Simulation summary

DFT-LDA run on HfZrAl (space group Ima2, no. 46), point defect W(Zr), 12.5% W substitution finished: density of states within about 0.4 eV of the Fermi level = 0.891 states/eV per atom
DFT (PBEsol) run on SrZrB4C4 (space group P4/m, no. 83), point defect Y(Sr), 1 in every 4 substituted finished: density of states within about 0.4 eV of the Fermi level = 0.129 states/eV per atom
r2SCAN meta-GGA run on L12 YPt3 (space group Pm-3m, no. 221) (remark: doubtful) finished: density of states within about 0.4 eV of the Fermi level = 0.582 states/eV per atom
DFT (PBEsol) run on BaPtSi3 (space group I4mm, no. 107), point defect Si(Pt)^{×}, cell size N_atoms = 25 finished: density of states within about 0.4 eV of the Fermi level = 0.281 states/eV per atom
DFT (PBEsol) run on IrS2 (space group Pa-3) finished: density of states within about 0.4 eV of the Fermi level = 0.668 states/eV per atom
DFT-LDA run on NbMoS2Se2 (space group P-6m2, no. 187), point defect Cl(S), 1 in every 8 substituted finished: density of states within about 0.4 eV of the Fermi level = 0.305 states/eV per atom
vdW-DF-cx run on SnGe3 (space group P3m1, no. 156) (remark: doubtful) finished: density of states within about 0.4 eV of the Fermi level = 0.129 states/eV per atom
DFT-LDA run on silver subfluoride (Ag2F), point defect C(F), 11.1% C substitution finished: density of states within about 0.4 eV of the Fermi level = 0.237 states/eV per atom
DFT (PBE) run on PtSeTe (space group P3m1), neutral Pt vacancy, 27-atom cell finished: density of states within about 0.4 eV of the Fermi level = 0.378 states/eV per atom
optB86b-vdW run on Hf2Ta3C5 (space group C2/m), neutral Hf vacancy, 30-atom cell finished: density of states within about 0.4 eV of the Fermi level = 0.237 states/eV per atom
DFT (PBE) run on TaNb2N3 (space group P-6m2), neutral Nb vacancy, 24-atom cell finished: density of states within about 0.4 eV of the Fermi level = 0.304 states/eV per atom
r2SCAN meta-GGA run on zirconium nitride (ZrN) (space group I4/mmm, no. 139) finished: density of states within about 0.4 eV of the Fermi level = 0.323 states/eV per atom